Computed values

At the PBEsol level, InGa5ScN7 in R3m shows a Θ$_{D}$ (elastic) of 497.9 K.
At the PBEsol level, Sc2TiPt3 in Immm shows a Θ$_{D}$ (elastic) of 282.6 K.
According to PBEsol, InAlB2N4 in I-42m has a Θ$_{D}$ (elastic) of 839.3 K.
According to GAM, MgZrNi2 in P4/mmm has a Θ$_{D}$ (elastic) of 367.3 K.